Computed values

## trigonal Ge<sub>2</sub>InSbTe<sub>5</sub> (space group P3m1, trigonal), -1.5% uniaxial strain along [1-100]
rVV10 results
atomic volume: 31.4 Å3/atom

## monoclinic In<sub>2</sub>Ga<sub>3</sub>Al<sub>3</sub>N<sub>8</sub> (space group Pm, monoclinic)
HSE06@PBE results
computed band gap: 2.27 eV